DFT results

When Co3PtNi3 (P63/m) is calculated with HSE06, the calculated VBM–CBM gap is 0.00 eV.
When a two-dimensional crystal of HfNAt (#59) (2-layer stack) is calculated with SCAN+rVV10, the CBM effective mass is 0.26 m₀.